DFT results

crystal  symmetry  theory  result
RuSb2Te  Immm, no. 71  r²SCAN+rVV10  ε″ (interband, 0.5 eV) 3.5; ε″ (interband, 0.75 eV) 6.9; ε″ (interband, 1 eV) 11; ε″ (interband, 1.25 eV) 8.3; ε″ (interband, 1.5 eV) 12; ε″ (interband, 2 eV) 17
MgGd2Ge2  P4/mbm, no. 127  DFT-r2SCAN  ε″ (interband, 3 eV) 15; ε″ (interband, 5 eV) 9.3
RhCeC2  P4_3, no. 78  DFT-r2SCAN  ε″ (interband, 3 eV) 13; ε″ (interband, 5 eV) 6.3
Rh4SiB  C2/c, no. 15  DFT-r2SCAN  ε″ (interband, 3 eV) 11; ε″ (interband, 5 eV) 10